Simulation summary

RuNaF6 (space group P312, no. 149) by SevenNet-0 (machine-learned potential) -> elastic constant C44 10.08 GPa, polycrystalline Poisson's ratio ν (Hill average) 0.281, polycrystalline P-wave velocity 2.678 km s⁻¹, polycrystalline transverse sound velocity 1.479 km s⁻¹, θD^el 196.2 K